When In-doped antipolar orthorhombic Pbca HfO2 with 6.25% In on the cation sites and 1.56% charge-compensating O vacancies on the O sites (in-plane lattice fixed to the polar phase's (111) plane at 0% biaxial strain, most stable orientation of this phase, one Hf30In2O63 special quasirandom structure) is calculated with r2SCAN+rVV10, the mean qB(In) is 2.02 e, the mean qB(Hf) is 2.73 e and the mean qB(O) is -1.36 e.